r²SCAN predicts that TiGa2ZnN4 (I-42m, tetragonal) has an electronic permittivity by r2SCAN of 6.41.

r²SCAN predicts that NaSbBr2F2 (Cmm2, orthorhombic) has an electronic permittivity by r2SCAN of 3.26.

r²SCAN gives Pb5Re2O12 (P-1) an electronic permittivity by r2SCAN of 4.44.

r²SCAN predicts that MoNbLiO6 (R3, rhombohedral) has an electronic permittivity by r2SCAN of 5.22.

r²SCAN gives LaRb5O4 (Pmmn, orthorhombic) an electronic permittivity by r2SCAN of 2.92.

r²SCAN predicts that Cd5B3O9F (Cm, monoclinic) has an electronic permittivity by r2SCAN of 3.42.

r²SCAN predicts that BaMgMo2O8 (P-3m1) has an electronic permittivity by r2SCAN of 2.95.

r²SCAN predicts that RbAsF7B (R3, rhombohedral) has an electronic permittivity by r2SCAN of 1.92.

r²SCAN predicts that MgGeO3 (Pna21) has an electronic permittivity by r2SCAN of 3.73.

r²SCAN predicts that β-sodium disulfide has an electronic permittivity by r2SCAN of 3.73.

r²SCAN gives Hg2GeSe4 (I-4, tetragonal) an electronic permittivity by r2SCAN of 9.43.

r²SCAN predicts that K2NbO3(OH) (Cm) has an electronic permittivity by r2SCAN of 3.63.

r²SCAN gives NbCu3TeSe3 (R3m, rhombohedral) an electronic permittivity by r2SCAN of 7.46.

r²SCAN predicts that TaTlF6 (R-3, rhombohedral) has an electronic permittivity by r2SCAN of 2.52.

r²SCAN gives LiCl3 (C2/m, monoclinic) an electronic permittivity by r2SCAN of 4.46.

r²SCAN predicts that ordered Hg0.5Cd0.5P2 (Pc, monoclinic) has an electronic permittivity by r2SCAN of 10.14.

r²SCAN gives AcLi2RbF6 (P4/mmm, tetragonal) an electronic permittivity by r2SCAN of 2.40.

r²SCAN gives Ba2NBr (R-3m, rhombohedral) an electronic permittivity by r2SCAN of 4.98.

r²SCAN gives LaKSe2 (R-3m, rhombohedral) an electronic permittivity by r2SCAN of 4.85.

r²SCAN gives BaSr3H4I4 (P4mm) an electronic permittivity by r2SCAN of 4.20.

r²SCAN predicts that Zn2PCl (Pmc21, orthorhombic) has an electronic permittivity by r2SCAN of 5.44.

In experiments on HfSiO4 (phase not stated), the electronic permittivity is 3.8. r²SCAN predicts that scheelite-type HfSiO4 (I41/a) has an electronic permittivity by r2SCAN of 4.02.

r²SCAN gives LiGeBr3 (Pnma) an electronic permittivity by r2SCAN of 4.42.

r²SCAN gives PbHgP2Se6 (P-1) an electronic permittivity by r2SCAN of 7.71.